Task: estimate the r2SCAN+rVV10 result for TiSb$_{2}$O$_{6}$ [P3, trigonal].
Answer: formation energy per atom -2.07 eV per atom